The etch step (*Si)SiHF2 → *SiH + SiF2(g) (SiF2 leaving) on Si(111) with one H on each top Si atom (1.15 nm² cell) was studied in ωB97M-V//r2SCAN+rVV10 (remark: r2SCAN+rVV10 missed its lab check on barriers), where its activation energy equals 2.36 eV and its E_TS − E_products(ads) equals 1.02 eV.
Within rev-vdW-DF2//r2SCAN+rVV10, the etch step (*GeH)(*Si)2SiF + HF(g) → (*GeH)(*Si)SiF2 + *SiH (HF breaking the Si-Si back bond) on Si₀.₅Ge₀.₅(100)(2×1) with two H per dimer (one on each atom) (at the Si that starts bonded to F at 1.62, Si at 2.35, Si at 2.36 and Ge at 2.46 Å, whose 2.36 Å bond breaks, 1.22 nm² cell) (remark: r2SCAN+rVV10 missed its lab check on barriers; one random arrangement of the alloy) is found to have an activation energy from the adsorbed state of 1.46 eV, a ΔE_TS vs. isolated reactants of 1.11 eV and an E_a (reverse) of 1.95 eV.
The reaction O-H* + Ru(acac)2(CO)2 → O-Ru(acac)(CO)2* + Hacac (Ru(acac)2(CO)2 = bis(acetylacetonato)dicarbonylruthenium) at a full inhibitor layer of acetic acid (bound by AcOH + OH* → C2H3O2* + H2O; 3.4 per nm²) on OH-terminated amorphous SiO₂ (4.1 OH nm⁻²) (1.45 nm² cell) was studied in ωB97M-V//r2SCAN+rVV10 (remark: not checked against measurements; crowded by its periodic images; from a constrained structure, not a true saddle; one patch of a glass that a learned potential made; other bonds change too; the slab has a lower form), where its activation barrier from the adsorbed state equals 2.25 eV.
Within r2SCAN+rVV10, the reaction benzotriazole → C6H4N3* + H* (by N-H scission) on clean (110) surface of molybdenum (1.12 nm² cell) (remark: this method missed its lab check on barriers) is found to have an activation barrier from the adsorbed state of 0.99 eV and a saddle-point energy relative to the isolated reactants of -3.10 eV.
The ligand transfer O* + SF4 → O-SF3* + F*, which hands F to a top Co atom (originally bonded to 5 O) on bare CoO(100) (1.42 nm² cell) was studied in RPBE//r2SCAN+rVV10 (remark: not checked against measurements; a higher saddle may lie on the way; a surface atom is also pulled from its site), where its activation energy from the adsorbed state equals 1.10 eV.
Within r2SCAN+rVV10, the etch step *GaF2 + *N + HF(g) + HF(g) → *GaF2-F + *N-H + HF(g) (HF splitting its H-F bond over GaF2 and N, with a second HF as the proton's relay) on GaN(0001), with three F for every four top Ga atoms (1.05 nm² cell) (remark: not checked against measurements; a barrierless path may exist; a higher saddle may lie on the way; the polar slab has an unscreened field; the saddle covers only a later part of the step) is found to have an activation energy from the adsorbed state of 2.24 eV and a ΔE_TS (relative to the separated reactants) of -0.36 eV.
Within ωB97M-V//r2SCAN+rVV10, the reaction C4H9S* + H2 → BuSH + H* at a full inhibitor layer of butanethiol (bound by BuSH + OH* → C4H9S* + H2O; 3.3 per nm²) on OH-terminated amorphous HfO₂ (6.7 OH nm⁻²) (1.19 nm² cell) (remark: r2SCAN+rVV10 missed its lab check on layers' densities and losses; one patch of a glass that a learned potential made) is found to have an activation barrier from the adsorbed state of 1.91 eV, a saddle-point energy relative to the isolated reactants of 1.86 eV, a reaction energy to the adsorbed products, relative to the separated reactants of 1.68 eV, an E(separated products) − E(separated reactants) of 2.24 eV and an energy cost of desorbing the volatile by-product of 0.57 eV.
The reaction O-H* + O-GaEt2* → (O)2GaEt* + C2H6 (later ligand exchange; following O-H* + GaEt3 → O-GaEt2* + C2H6; the grafted Ga is bonded to one O and one OH of the surface) on hydroxylated α-Al2O3(0001), with 15.3 bridging OH per nm² (1.37 nm² cell) was studied in ωB97M-V//r2SCAN+rVV10 (remark: r2SCAN+rVV10 missed its lab check on barriers), where its activation energy equals 1.24 eV and its barrier for the back reaction of the adsorbed products equals 1.76 eV.